[HSE06+rVV10 on r2SCAN+rVV10 geometries] one Cr atom on free-standing monolayer h-BN with a single B vacancy whose 3 rim atoms are replaced by O (remark: the same calculation in r2SCAN+rVV10 missed its lab check): adsorption energy at the most stable site, relative to the isolated atom (positive = bound) = 0.29 eV, transition-state energy relative to the isolated atom, for passage through the sheet = 2.30 eV, energy of the most strongly bound site measured from the adatom state on the pristine sheet = -0.10 eV, energy relative to an adatom on the pristine sheet at the transition state for passing through = 2.49 eV
[RPBE on rescaled r2SCAN geometries] Al (Fm-3m), Ru on one Al site paired with F displaced from the center of a second, vacant Al site, 108-site supercell, 3.42 Å apart, on lattice sites 2.82 Å apart, sharing 1 host neighbour, F beside 3 Al (remark: the same calculation in r2SCAN missed its lab check on indium's pairs in Cu and Ag; takes r2SCAN's k-mesh correction, which is too large for this functional; may include binding to the vacancy beside F; may not be converged with the k-mesh): pair binding energy (positive when binding is favorable) = 0.065 eV